Calculated properties

With HSE06 on r2SCAN geometries, we obtain for an In atom (bonded to 6 O at 2.06 to 2.40 Å) in amorphous InGaZnO4 of low density (5.24 g/cm³) (defect-free, quenched sample 3) (remark: such values missed their lab check, which had only other elements; a learned potential made the glass) an indium-115 quadrupolar coupling C_Q of -135 MHz.